Simulation summary

compound & symmetry & case & method & remark & result \\
\hline
low-density a-InGaZnO4 (ρ = 5.24 g/cm³) & - & O atom (bonded to 3 In and 1 Zn; to 2 In and 2 Zn without the defect; 2.54 Å from the defect) at an O vacancy with one H 4.2 Å away (charge -1; as H on metal; the missing O was bonded to 2 In and 1 Zn; the metals nearest to the vacant site are In at 1.6 Å, In at 1.8 Å, Zn at 2.2 Å, Zn at 2.6 Å and In at 3.4 Å) & r2SCAN & such values missed their lab check; a learned potential made the glass; metals trap two of the electrons, and in HSE06 such forms are almost never as stable as charge +1 & oxygen-17 quadrupolar coupling C_Q 1.87 MHz; quadrupolar asymmetry parameter η_Q 0.58 \\
gaseous PtH(CH3)2(cod)Br & - & cod: 1,5-cyclooctadiene & ωB97X-D3(BJ) & - & dipole moment 6.62 D \\
a Si dangling bond (backed by three O) near the interface of SiO2 on Si0.5Ge0.5(001) strained to Si & - & 3.6 Å into the amorphous SiO2 from interface 2, total charge 0, reaction: Si-H + NH3 → Si-NH2 + H2 & HSE06 + transition-state theory with a kT/h prefactor & one path at one site in one model; an end point may not be fully relaxed; the reactants have a lower arrangement; not checked against measurements & lg(k_f/s⁻¹), ZPE-corrected, at 125 °C -2.4; lg(k_f/s⁻¹), ZPE-corrected, at 400 °C 4.1 \\
NH2(ad) on a Ru(10-15) slab preloaded with 1.8 C5H4Et groups per nm² & - & simulation cell of 1.69 nm² in the surface plane & RPBE//rev-vdW-DF2 & the same calculation in rev-vdW-DF2 missed its lab check on clean surfaces; the clean surface's cell may differ in width & shift in adsorption energy vs. the clean surface (positive if weaker) 0.26 eV \\
SiGe (F-43m) with Zn on 1.56% of the Ge sites (3.7×10²⁰ cm⁻³) & - & ordered alloy, periodic array of neutral dopants, at the undoped r2SCAN lattice, no spin-orbit coupling & TASK on r2SCAN geometries & not checked against measurements; the mass is rough, as the band is strongly mixed & relative band velocity at E_F (doped/undoped, with the dopant-array band-folding correction) 0.88 \\
m-HfO2(001) with TiN(111) top and bottom electrodes & - & added O atom (bonded to 1 Hf at 1.97 Å and 3 Ti at 2.01 to 2.09 Å; 0.9 Å outside the electrode's outer plane) at interstitial O (0.9 Å outside the electrode's outer plane) in a stack & r2SCAN & one small model of the interface & Bader atomic charge Q_B(O) in the electronic ground state -1.35 e \\
zinc-blende ZnS & F-43m & Be migration by the vacancy mechanism, path: the lowest for long-range travel, on Zn's site, paired with a vacancy of Zn, charge -2 & HSE06 & not checked against measurements & lowest principal component of the activation elastic dipole tensor, transition state minus the orientation average of the ground state (positive if the crystal expands) 0.2 eV; ΔP_2 (ΔP_1 ≤ ΔP_2 ≤ ΔP_3), principal values of the saddle-point elastic dipole minus the orientation-averaged ground-state dipole, positive = expansive 2.0 eV; ΔP_max, largest principal elastic dipole of the transition state after subtracting the orientation-averaged ground-state dipole (positive for dilatation of the crystal) 6.3 eV \\
In-Ga-O in the amorphous phase (In:Ga at. ratio 3:1) & - & In atom (with a share of the trapped electrons; neighbours O at 2.11, 2.15, 2.15 and 2.21 Å; nearest metal In at 2.86 Å; 3.98 Å from the defect) at interstitial H (charge -1; as a hydroxyl; nearest metals In at 2.5 Å, In at 2.6 Å, In at 2.8 Å, In at 3.0 Å and In at 3.3 Å) & HSE06 on r2SCAN geometries & such values missed their lab check, which had only other elements; a learned potential made the glass; it may ionize in a larger cell; metals trap two of the electrons, and in HSE06 such forms are almost never as stable as charge +1 & ¹¹⁵In quadrupolar coupling constant C_Q 251 MHz; quadrupolar asymmetry parameter η_Q 0.58 \\
monoclinic ZrO2 & P21/c & Ni on Zr's site, net spin 2 μB at charge +2 and 1 μB at charge +1, in a metastable form at charge +2 & DD-r2SCAN & the same atoms are lower as another defect; the host itself traps this carrier about as well & charge-state transition level (+/2+) referenced to the VBM 0.67 eV; charge-state transition level (+/2+) under the CBM 5.34 eV \\
a shorted capacitor of polar (Pca21) Hf0.5Zr0.5O2 (111) between Rh(111) electrodes & - & 6 cation planes thick, ordered alloy, fcc Rh strained to fit the film, abrupt single-domain model, polarization counted from cubic fluorite, with 1/2 F added for each outermost cation at its top interface & LDA on r2SCAN+rVV10 geometries & not checked against measurements; rough, as the potential in the film isn't linear & ΔΦ_Bn (mean of top and bottom interfaces, up minus down polarization) 0.19 eV \\
near-interface V_Si in the Si(001)/SiO2 system, interface model 3 & - & 2.1 Å into Si from interface 1, 4-fold Si-coordinated site & HISS & one site in one model; one charge is only metastable; the defect moves or rebonds away from this site; includes a wider rearrangement of the stack; its rebonding leaves an atom further out short of a bond; the same calculation in HSE06 missed its lab check & E(+2/+1) − E_V, with E_V of Si -0.02 eV; E(-1/-2) − E_V, with E_V of Si 1.96 eV \\
H-substituted rutile GeO2 (P42/mnm) ([H] = 1.5×10²¹ cm⁻³, 2.08% of O sites) & - & neutral dopants arranged periodically, fixed undoped r2SCAN cell, without spin-orbit interaction & r2SCAN & not checked against measurements & spectral weight retained by the unfolded band at E_F 57 %; site-projected band weight on H (Fermi surface) 0.7 %; projection of the pristine host band onto the atom the dopant replaces, at the Fermi surface 0.9 % \\
third intermediate in the aqueous cleavage of the Zr-O bond of Zr(OH)F2-OZr(OH)3 (a cluster model of ZrO2) by H2O2 (keeping its O-O bond) & - & 3 further explicit waters, etchant at 1 mol/L, a path on which the metal first binds the new group; at this point: with the bond whole and a new group other than water on the metal & ωB97M-V/SMD//B3LYP-D4 & - & WBI(Zr–O_leaving) 0.46; intrinsic atomic orbital partial charge on the central zirconium atom 1.76 e; IAO charge q(O) of the leaving atom -0.83 e \\
bare (111)-oriented rhodium surface & - & ordered monolayer of the phosphonic acid C12H27O3P (R-PO(OH)2 → RPO3* + H2, R = dodecyl), packing density 4.6 molecules/nm², 2 per supercell & rev-vdW-DF2 & - & count of tail torsion angles in the gauche state 0 per cell; ⟨N_bonds⟩ (molecule–surface) 3 per molecule; mean O_ads–Rh_surf bond length 2.03 Å \\
bare tetragonal SrTiO3(001), TiO2-ended & - & ordered monolayer of the phosphonic acid C4H11O3P (R-PO(OH)2 → RPO3H* + H*, R = butyl, H* on a surface anion), packing density 2.2 molecules/nm², 2 per supercell & rev-vdW-DF2 & this kind of calculation missed its lab check; such tilts were far too large & mean polar angle of the tail axes w.r.t. the surface normal 64 ° \\
zinc blende GaN with Li on 8.33% of the cation sites and Ti on 16.7% of the cation sites & - & stress-free, one quasi-random Ga36Ti8Li4N48 cell & r2SCAN+rVV10 & - & Bader charge of Ga (average) 1.64 e; Bader charge of Li (average) 0.87 e; Bader charge of Ti (average) 2.02 e; Bader charge of N (average) -1.64 e \\